The Zn–Zn complex (Zn_Ga–Zn_Ga) in gallium mononitride (GaN) (charge 0, spin 1, about Cs symmetry, nucleus: Ga with 4 N at 1.93 to 1.95 Å, 1.93 Å from the atom with the most spin) was studied in r2SCAN on HSE06 geometries (remark: probably depends on the cell's size), where its net spin within the atom's Voronoi cell equals -0.005 electrons. The Li–Au complex (Liᵢ–Au_Si) in elemental silicon (Si) (charge -1, spin 1/2, about C1 symmetry, nucleus: Si with 3 Si at 2.32 to 2.36 Å, 1 Au at 2.41 Å and 1 Li at 2.69 Å, 3.81 Å from the atom with the most spin) was studied in r2SCAN on HSE06 geometries, where its net spin within the atom's Voronoi cell equals 0.066 electrons. Within r2SCAN on HSE06 geometries, the Cu–S complex (Cuᵢ–S_O) in alpha-quartz silicon(IV) oxide (charge 0, spin 1/2, about C1 symmetry, nucleus: Cu with 2 O at 2.15 to 2.22 Å, 1 S at 2.22 Å and 1 Si at 2.26 Å, part of the defect and with the most spin) (remark: this charge is never the stable one) is found to have a net spin within the atom's Voronoi cell of 0.322 electrons. Within hybrid DFT (HSE06), Si on Zr's site next to Ti on Zr's site in monoclinic ZrO2 (space group P21/c) (charge +1, spin 1/2, about C1 symmetry, nucleus: Ti with 6 O at 1.81 to 2.29 Å, part of the defect, 4.85 Å from the atom with the most spin) (remark: a lower, rearranged state exists) is found to have a net spin within the atom's Voronoi cell of 0.000 electrons. The Ga–B complex (Ga_Si–B_C) in 4H-carborundum (4H polytype, charge -1, spin 1/2, on the hexagonal site of Si and the quasi-cubic site of C, about Cs symmetry, nucleus: C with 3 Si at 1.85 to 1.86 Å and 1 Ga at 1.98 Å, 3.28 Å from the atom with the most spin, mean of 2 alike) was studied in r2SCAN on HSE06 geometries, where its net spin within the atom's Voronoi cell equals 0.055 electrons. The F–Al complex (F_O–Al_Ti) in rutile titanium(IV) oxide (space group #136) (charge -1, spin 1/2, about C1 symmetry, nucleus: Ti with 6 O at 1.88 to 2.06 Å, 2.89 Å from the atom with the most spin) was studied in PBEsol on HSE06 geometries, where its net spin within the atom's Voronoi cell equals 0.106 electrons. The vacancy–Si complex (V_As–Si_Ga) in gallium monoarsenide (GaAs) (charge +1, spin 1/2, about Cs symmetry, nucleus: Ga with 3 As at 2.49 to 2.59 Å, 3.73 Å from the atom with the most spin, mean of 2 alike) was studied in DD-PBE0 on HSE06 geometries (remark: this charge is never the stable one), where its net spin within the atom's Voronoi cell equals 0.046 electrons. Within hybrid DFT (HSE06), the Te–O complex (Te_P–O_P) in gallium monophosphide (GaP) (charge +1, spin 1/2, about C1 symmetry, nucleus: Te with 4 Ga at 2.63 to 2.67 Å, part of the defect, 4.43 Å from the atom with the most spin) (remark: this charge is never the stable one) is found to have a net spin within the atom's Voronoi cell of 0.010 electrons, a local p-channel spin population (PAW-sphere projection) of 0.004 electrons and a Nd↑ − Nd↓ in the atom's PAW sphere of 0.002 electrons. The Zr–Zr complex (Zr_Hf–Zr_Hf) in orthorhombic hafnium(IV) oxide (HfO₂) (space group #29) (charge -1, spin 1/2, about C1 symmetry, nucleus: Hf with 7 O at 2.05 to 2.21 Å, 3.4 Å from the atom with the most spin) was studied in PBEsol on HSE06 geometries (remark: the electron may be partly the host's own), where its net spin within the atom's Voronoi cell equals 0.039 electrons. The Y–Y complex (Y_La–Y_La) in hexagonal lanthanum sesquioxide (charge +1, spin 1/2, about Cs symmetry, nucleus: La with 7 O at 2.35 to 2.74 Å, 4.76 Å from the atom with the most spin) was studied in PBEsol on HSE06 geometries, where its net spin within the atom's Voronoi cell equals 0.005 electrons. Within hybrid DFT (HSE06), the Sc–O complex (Sc_Al–O_N) in aluminium nitride (AlN) (charge 0, spin 1/2, about C1 symmetry, nucleus: Sc with 3 N at 2.02 to 2.13 Å and 1 O at 2.14 Å, part of the defect and with the most spin) is found to have a net spin within the atom's Voronoi cell of 0.376 electrons, a s contribution to the site's PAW-sphere spin magnetisation of 0.014 electrons, a local p-channel spin population (PAW-sphere projection) of 0.035 electrons and a Nd↑ − Nd↓ in the atom's PAW sphere of 0.257 electrons. Vanadium (V, which isn't a vacancy) on Si's site in Si2N2O (space group Cmc21) (charge -2, spin 3/2, about C1 symmetry, nucleus: Si with 1 O at 1.64 Å and 3 N at 1.65 to 1.76 Å, 3.28 Å from the atom with the most spin) was studied in r2SCAN on HSE06 geometries, where its net spin within the atom's Voronoi cell equals 0.015 electrons. Be at the Al position (Be_Al) in α-aluminum(III) oxide (space group #167) (charge +2, spin 3/2, about C3 symmetry, nucleus: Al with 6 O at 1.85 to 1.97 Å, 1.92 Å from the atom with the most spin, mean of 3 alike) was studied in r2SCAN on HSE06 geometries, where its net spin within the atom's Voronoi cell equals -0.006 electrons. The Ta–Al complex (Ta_Hf–Al_Zr) in hafnium zirconate (HfZrO₄) (space group #7) (polar orthorhombic phase, Hf and Zr in alternate (001) planes, charge -1, spin 1/2, about C1 symmetry, nucleus: Hf with 7 O at 2.04 to 2.25 Å, 3.49 Å from the atom with the most spin) was studied in PBEsol on HSE06 geometries, where its net spin within the atom's Voronoi cell equals 0.004 electrons. Within r2SCAN on HSE06 geometries, Mn at the Ga position (Mn_Ga) in monoclinic indium gallium zinc oxide (InGaZnO₄) (space group #10) (Ga and Zn ordered in rows, charge -1, spin 5/2, about Cs symmetry, nucleus: Zn with 4 O at 1.93 to 2.01 Å, 3.33 Å from the atom with the most spin, mean of 2 alike) is found to have a net spin within the atom's Voronoi cell of 0.005 electrons. Li on Ga's site next to Ti on Ga's site in β-Ga2O3 (space group C2/m) (charge 0, spin 1/2, on the Ga site with 4 O at a mean 1.84 Å and the Ga site with 6 O at a mean 2.00 Å, about C1 symmetry, nucleus: Ti with 6 O at 1.75 to 2.21 Å, part of the defect, 4.52 Å from the atom with the most spin) was studied in DD-PBE0 on HSE06 geometries, where its net spin within the atom's Voronoi cell equals 0.000 electrons. Within DD-PBE0 on HSE06 geometries, Ga at the P position (Ga_P) in indium monophosphide (InP) (charge +3, spin 1/2, about Cs symmetry, nucleus: Ga with 1 P at 2.67 Å and 3 In at 2.78 to 3.02 Å, part of the defect and with the most spin) (remark: this charge is never the stable one) is found to have a net spin within the atom's Voronoi cell of 0.268 electrons. The S–S complex (S_C–S_C) in diamond (carbon) (charge +1, spin 1/2, about C2h symmetry, nucleus: C with 4 C at 1.54 to 1.58 Å, 2.62 Å from the atom with the most spin, mean of 4 alike) was studied in r2SCAN on HSE06 geometries, where its net spin within the atom's Voronoi cell equals 0.001 electrons. Cu on Hf's site in HfSiO4 (space group I41/amd) (charge 0, spin 3/2, about Cs symmetry, nucleus: Hf with 8 O at 2.08 to 2.27 Å, 3.85 Å from the atom with the most spin) was studied in PBEsol on HSE06 geometries (remark: a lower, rearranged state exists; the ground state is unsure), where its net spin within the atom's Voronoi cell equals -0.005 electrons. The O–O complex (O_N–O_N) in hexagonal boron nitride (at the measured lattice, charge -1, spin 1/2, about C1 symmetry, nucleus: O with 2 B at 1.37 Å, part of the defect, 2.56 Å from the atom with the most spin) was studied in r2SCAN on HSE06 geometries, where its net spin within the atom's Voronoi cell equals 0.007 electrons. The Hf–B complex (Hf_Si–B_Si) in beta-trisilicon tetranitride (space group #176) (charge 0, spin 1/2, about Cs symmetry, nucleus: Hf with 5 N at 1.97 to 2.62 Å, part of the defect, 2.04 Å from the atom with the most spin) was studied in DD-PBE0 on HSE06 geometries, where its net spin within the atom's Voronoi cell equals -0.008 electrons. Within PBEsol on HSE06 geometries, P on Ge's site next to a vacancy of Ge in diamond-cubic Ge (space group Fd-3m) (at the measured lattice, charge -2, spin 1/2, about Cs symmetry, nucleus: Ge with 4 Ge at 2.46 to 2.53 Å, 2.53 Å from the atom with the most spin, mean of 2 alike) (remark: probably depends on the cell's size; sensitive to the k-mesh) is found to have a net spin within the atom's Voronoi cell of 0.054 electrons. Cr at the Si position (Cr_Si) in zinc-blende SiGe (an ordered alloy, charge 0, spin 1, about Td symmetry, nucleus: Ge with 4 Si at 2.40 Å, 6.05 Å from the atom with the most spin, mean of 12 alike) was studied in hybrid DFT (HSE06) (remark: may be spin-contaminated), where its net spin within the atom's Voronoi cell equals -0.019 electrons, its s contribution to the site's PAW-sphere spin magnetisation equals -0.001 electrons, its local p-channel spin population (PAW-sphere projection) equals -0.011 electrons and its Nd↑ − Nd↓ in the atom's PAW sphere equals -0.001 electrons. Within DD-PBE0 on HSE06 geometries, Tc at the Sn position (Tc_Sn) in rutile tin(IV) oxide (charge +2, spin 1/2, about D2h symmetry, nucleus: Tc with 6 O at 1.89 to 1.93 Å, part of the defect and with the most spin) is found to have a net spin within the atom's Voronoi cell of 0.842 electrons. Within r2SCAN on HSE06 geometries, the P–F complex (P_Si–F_O) in zircon (ZrSiO₄) (charge +1, spin 1/2, about Cs symmetry, nucleus: Si with 4 O at 1.63 to 1.65 Å, 2.72 Å from the atom with the most spin) (remark: this charge is never the stable one) is found to have a net spin within the atom's Voronoi cell of 0.019 electrons. Vanadium at the Mg position in magnesium monoxide (MgO) (charge +1, spin 1, about D4h symmetry, nucleus: V with 6 O at 2.02 to 2.08 Å, part of the defect and with the most spin) was studied in DD-PBE0 on HSE06 geometries, where its net spin within the atom's Voronoi cell equals 1.860 electrons.